Computed values

* bismuth nickel telluride Bi$_4$NiTe$_3$ [R3m]: r2SCAN+rVV10 energy of formation -0.05 eV/atom